Computed values

Crystal, Symmetry, System, Method, Remark, Result
hexagonal CdS, -, "tungsten replacing cadmium, Δμi = 0 for all elements, relative to the elemental phases", DFT-HSE06, a hybrid suits this metal reservoir poorly; not checked against measurements, formation energy with Fermi level in mid gap 2.39 eV; most stable charge with Fermi level in mid gap 2 e; formation energy with Fermi level at valence band top (charge +3) -0.04 eV; formation energy with Fermi level at valence band top (charge +2) 0.16 eV; formation energy with Fermi level at valence band top (charge +1) 1.94 eV
anatase TiO2, No. 141, "iron replacing titanium, charge +1, spin 3/2, about D2d symmetry, nucleus: O with 3 Ti at 1.88 to 1.99 Å, 4.21 Å from the atom with the most spin, mean of 4 alike", DFT-HSE06, "a lower, rearranged state exists", isotropic ¹⁷O hyperfine coupling a 0.21 MHz; axial ¹⁷O hyperfine coupling b (A∥ = a + 2b) 0.34 MHz; quadrupole coupling eQVzz/h of ¹⁷O -1.59 MHz; field-gradient asymmetry η 0.62; net spin on the atom (in its Voronoi cell) -0.006 electrons; net p spin on the atom (in its PAW sphere) -0.006 electrons
isolated neutral Ag–Os atom pair, -, "classical trajectories on the repulsive branch of the lowest potential curve found, at the stated c.m. energy", scalar-relativistic PBE0, not checked against measurements, momentum-transfer cross section (at 100 eV) 5.20 Å²; momentum-transfer cross section (at 300 eV) 3.42 Å²; momentum-transfer cross section (at 1000 eV) 2.03 Å²; momentum-transfer cross section (at 3000 eV) 1.15 Å²
beta-Si3N4, -, "carbon replacing nitrogen, charge +1, on the N site with 3 Si at 1.73 Å, atom: Si with 3 N at 1.72 to 1.73 Å and 1 C at 1.90 Å, 1.9 Å from the defect", r2SCAN ΔSCF, such values missed their lab check; the frozen core may make Si's shifts 10 to 20% too large, core-level Si 2p binding-energy shift (relative to the perfect crystal) 0.23 eV; initial-state part of the Si 2p shift (relative to the perfect crystal) 0.36 eV; final-state (screening) part of the Si 2p shift (relative to the perfect crystal) -0.13 eV
dissociation of adsorbed C2H5 into adsorbed CH3CH and H on Rh(211), -, -, harmonic transition-state theory on r2SCAN+rVV10//rev-vdW-DF2, the same calculation in rev-vdW-DF2 missed its lab check on barriers; the slab's lower magnetic state isn't used, "log10 of the forward rate constant in s⁻¹ (200 °C) 10.5; log10 of the forward rate constant in s⁻¹ (300 °C) 10.9; log10 of the forward rate constant in s⁻¹ (400 °C) 11.3; log10 of the backward rate constant in s⁻¹ (300 °C, per site at unit coverages) 8.0"
"RhCl(PF3) on Si-terminated RhSi(011) (MnP prototype, axes b < a < c)", -, -, optB88-vdW//rev-vdW-DF2, the same calculation in rev-vdW-DF2 missed its lab check, "formation energy (against Rh(s), HCl(g), HF(g), PH3(g) and H2(g)) -4.02 eV"
amorphous SiO2 with 4.1 OH per nm², -, "reaction O-H* + HfI4 → O-HfI3* + HI at a full inhibitor layer of butylphosphonic acid (bound by BuPO3H2 + OH* → PC4H10O3* + H2O; 3.4 per nm²), 1.45 nm² cell", HSE06-D3(BJ)//r2SCAN+rVV10, not checked against measurements; one patch of a glass that a learned potential made; the separated products may be too high; the slab has a lower form, reaction energy (from the separated reactants to the separated products) 0.06 eV
SiF3CH3 adsorbed on Si-terminated hexagonal MoSi2(10-11), -, -, r2SCAN+rVV10//rev-vdW-DF2, the same calculation in rev-vdW-DF2 missed its lab check on binding energies, harmonic free energy of adsorption at 10 Pa (200 °C) 0.79 eV; harmonic free energy of adsorption at 10 Pa (300 °C) 1.01 eV; harmonic free energy of adsorption at 10 Pa (400 °C) 1.23 eV
H-Ge(110) surface with each top Ge atom singly terminated, -, "etch step (*Ge)(*GeH)2GeH + H2O(g) → (*Ge)(*GeH)2Ge(OH) + H2(g) (H2O replacing H), cell area 1.36 nm²", r2SCAN+rVV10, -, Ge-O distance at the transition state (a bond that the reaction forms) 2.05 Å; H-H distance at the transition state (a bond that the reaction forms) 1.08 Å; O-H distance at the transition state (a bond that the reaction breaks) 1.17 Å; Ge-H distance at the transition state (a bond that the reaction breaks) 1.93 Å; lower bound on the transition state's imaginary frequency 1301 cm-1
gaseous TiBr2, -, -, PBE0-D3(BJ), -, dipole moment 0.00 D; HOMO energy -6.57 eV; calculated HOMO-LUMO gap 3.66 eV; zero-point energy 3.8 kJ/mol; standard entropy at 298 K 319 J/(mol K); harmonic wavenumber of the strongest infrared band 395 cm-1
ordered In0.125Al0.875N, No. 8, "niobium replacing indium, ordered alloy, chemical potentials referenced to the elemental phases", DFT-HSE06, a hybrid suits this metal reservoir poorly; not checked against measurements, formation energy with Fermi level in mid gap -1.59 eV; most stable charge with Fermi level in mid gap 2 e; formation energy with Fermi level at valence band top (charge +2) -6.14 eV; formation energy with Fermi level at valence band top (charge +1) -3.34 eV; formation energy with Fermi level at valence band top (charge 0) 0.23 eV
a-InGaZnO (In:Ga:Zn = 4:2:3), -, "Zn atom (bonded to 5 O; 2.67 Å from the defect) at interstitial H (charge -1; as a hydroxyl; nearest metals Zn at 2.3 Å, Zn at 2.5 Å, Zn at 2.7 Å, In at 2.7 Å and In at 2.8 Å)", LAK on r2SCAN geometries, "such values missed their lab check; a learned potential made the glass; it may ionize in a larger cell; metals trap two of the electrons, and in HSE06 such forms are almost never as stable as charge +1", quadrupole coupling C_Q of ⁶⁷Zn 7.5 MHz
acac-release step BH2OC(CH3)(CHC(CH3)(O))* ⟶ acac* + BH2* at the Ru(10-11) surface, -, acac: acetylacetonate, harmonic transition-state theory on r2SCAN+rVV10//rev-vdW-DF2, the same calculation in rev-vdW-DF2 missed its lab check on barriers, "log10 of the forward rate constant in s⁻¹ (200 °C) 4.4; log10 of the forward rate constant in s⁻¹ (300 °C) 5.8; log10 of the forward rate constant in s⁻¹ (400 °C) 6.9; log10 of the backward rate constant in s⁻¹ (300 °C, per site at unit coverages) 1.0; log10 of the reaction probability per collision from the gas (300 °C) 0.0"
the aqueous half-reaction [RuO3(OH)(H2O)]⁻ + H2O + 2 H⁺ + 2 e⁻ ⇌ [Ru(OH)5(H2O)]⁻, -, -, r2SCAN-D4/SMD//B3LYP-D4 with no outer waters, the same calculation in ωB97M-V/SMD missed its lab check; the method's mean absolute error on like measurements is 0.26 V, standard reduction potential vs SHE 0.54 V
low-density a-InGaZnO4 (ρ = 4.75 g/cm³), -, hydroxyl's O at interstitial H (charge -1; with two electrons trapped on metals), DFT-r2SCAN, such values missed their lab check; a learned potential made the glass; some sites may ionize in a larger cell; some sites include a lasting rearrangement of the glass; most sites are probably less stable than at charge +1, "size of the quadrupole coupling C_Q of ¹⁷O (mean over the 5 sites where it's bonded to 1 In, 1 Ga and 1 Zn) 6.46 MHz; size of the quadrupole coupling C_Q of ¹⁷O (mean over the 6 sites where it's bonded to 1 In and 1 Zn) 6.15 MHz; size of the quadrupole coupling C_Q of ¹⁷O (mean over the 3 sites where it's bonded to 1 In and 2 Zn) 6.36 MHz"
BHN(CH3)2 adsorbate on Mo(111), -, -, rev-vdW-DF2, -, net Bader charge on the adsorbate -0.73 e; work function change on adsorption (one adsorbate per 1.2 nm²) -0.50 eV; highest harmonic wavenumber of the adsorbate 3003 cm-1
all-amorphous HfO2-on-InGa3Zn2O8 stack, -, O atom (bonded to 2 Ga at 1.81 to 1.88 Å and 1 Zn at 1.93 Å; 3.2 Å from the defect's centre; 5.6 Å into the amorphous InGa3Zn2O8 from the interface) at an O vacancy with added N (charge -1; 6.2 Å into the amorphous InGa3Zn2O8 from the interface) in a stack, HSE06 ΔSCF, atoms' shifts narrowly missed their lab check; one small model of the interface; includes a wider rearrangement of the stack, core-level O 1s binding-energy shift (relative to the same atom without the defect) -0.37 eV
the reaction AlCl2I* → AlClI* + Cl* on Al-terminated Al3Ti(110), -, -, r2SCAN+rVV10//rev-vdW-DF2, the same calculation in rev-vdW-DF2 missed its lab check, activation barrier from the adsorbed reactant 0.23 eV; energy of the transition state relative to the gas-phase reactant -2.03 eV
clean W(110), -, "reaction MoCp2H2 → C10H11Mo* + H* (by C-H scission; MoCp2H2 = bis(cyclopentadienyl)dihydridomolybdenum) at a full inhibitor layer of bis(dimethylamino)dimethylsilane (bound by SiMe2(NMe2)2 → SiC4H12N* + C2H6N*; 1.3 per nm²), surface cell area 1.48 nm²", r2SCAN+rVV10, "not checked against measurements; other bonds change too; the inhibitors move aside, over an unknown barrier", reaction energy (from the separated reactants to the adsorbed products) -0.75 eV
HF/AcOH-induced Si–O scission in Si(OSiH3)F2-OSiH3 (a cluster mimicking SiO2) in aqueous medium, -, "associative route in 1 M pre-associated etchant with 3 extra explicit solvent waters, an alternative to the lowest-lying route located", r2SCAN-D4/SMD//B3LYP-D4, this method missed its lab check, Gibbs energy barrier at 25 °C (largest rise from the reactants or any minimum reached first) 40.2 kJ/mol
gaseous Pt(acac)(CH3), -, acac: acetylacetonate, ωB97X-D3(BJ), -, dipole moment 2.84 D
adsorbed HF on the Si0.5Ge0.5(100)-2×1 surface with singly H-terminated dimers (one H per dimer atom), -, "molecular adsorbate, areal density 0.82 nm⁻²", RPA@PBEsol//r2SCAN+rVV10, not checked against measurements; one random arrangement of the alloy, adsorption energy (negative if bound) -0.11 eV
alpha-Al2O3, -, "carbon in an interstitial position, μ_tot(q = 0) = 0 μB, μ_tot(q = -1) = 1 μB", DD-r2SCAN, a lower electronic state was found; such values missed their lab check, vertical emission energy if radiative (electron capture at charge 0) 2.45 eV; vertical photoionization energy (electron release from charge -1) 6.09 eV; vertical emission energy if radiative (hole capture at charge -1) 4.06 eV; vertical photoionization energy (hole release from charge 0) 7.70 eV
wurtzite-type AlN with calcium substituted on 16.7% and silicon on 16.7% of the cation sites, -, "(0001) film, -2% biaxial strain, one Al32Ca8Si8N48 SQS, single-domain", r2SCAN+rVV10, not checked against measurements; functionals disagree widely, piezoelectric constant e33 0.64 C/m²
interstitial H at the coincidence interface of B20 CoSi(001) with Ti-terminated TiN(111), -, "one solute atom per 1.15 nm², matched at 6:15 surface cells, rotated by 0°, TiN strained by 1.5% and -2.4%", RPBE, "the same calculation in r2SCAN missed its lab check; an idealized interface, with no sites tried inside the TiN; the interface was relaxed in a higher electronic state; the conductor would break within itself first", Rice-Wang change in the work of separation per solute atom (negative if embrittling) (solute on the TiN fracture surface) -1.10 eV
gas-phase reaction RuCp(dmpd) + NH3 → RuCp(NH2) + Hdmpd, -, "dmpd: 2,4-dimethylpentadienyl", r2SCAN-D4//PBE0-D3(BJ), not checked against measurements; the saddle lies below the separated products; the barrier from the reactants' complex may be much higher, "activation enthalpy at 298 K (one step, from separated reactants) 68.4 kJ/mol"
C2H6* → C2H5* + H* on Co/Si-terminated CoSi(100), -, -, rev-vdW-DF2, -, C-H distance in the transition state (breaking bond) 1.69 Å; magnitude of the transition state's imaginary frequency (rigid slab) 657 cm-1; net Bader charge on the adsorbate in the transition state -0.27 e; zero-point correction to the forward barrier -0.12 eV
a-InGaZnO (In:Ga:Zn = 5:1:3), -, "O atom (bonded to 2 In and 2 Zn; to 2 In and 3 Zn without the defect; 3.06 Å from the defect) at interstitial H (charge -1; as a hydroxyl; nearest metals Zn at 2.6 Å, In at 2.6 Å, Zn at 3.0 Å, In at 3.0 Å and In at 3.2 Å)", DFT-r2SCAN, "such values missed their lab check; a learned potential made the glass; it may ionize in a larger cell; metals trap two of the electrons, and in HSE06 such forms are almost never as stable as charge +1; includes a lasting rearrangement of the glass", quadrupole coupling C_Q of ¹⁷O -1.73 MHz; field-gradient asymmetry η 0.37
180° domain wall on the (110) plane in tetragonal KNbO3, -, "-3% in-plane biaxial strain, polar axis out of plane", r2SCAN+rVV10, -, mean bond length of K (inside a domain) 2.834 Å; mean bond length of Nb (inside a domain) 1.923 Å; mean bond length of K (at the wall) 2.832 Å; mean bond length of Nb (at the wall) 1.924 Å; mean bond length of K (at the moving wall's transition state) 2.833 Å; mean bond length of Nb (at the moving wall's transition state) 1.954 Å
"Hf0.5Zr0.5O2 (polar orthorhombic, No. 29) doped with Al and Ta on 3.12% and 3.12% of the cation sites respectively", -, "unstressed, one Hf15Zr15AlTaO64 SQS, +P to −P along the lowest unconstrained path located, 32 f.u. switched", r2SCAN+rVV10, -, volume per cation site (at the transition state) 33.34 Å³; calculated band gap (at the transition state) 4.46 eV
gas-phase bond fission of ReF6 yielding ReF5 + F, -, -, ωB97M-V//ωB97X-D3(BJ), not checked against measurements, bond dissociation energy at 0 K 3.83 eV
dissociative attachment process e + BOI → O⁻ + BI in the gas phase, -, -, ωB97M-V//ωB97X-D3(BJ), not checked against measurements, thermochemical threshold energy at 0 K 7.07 eV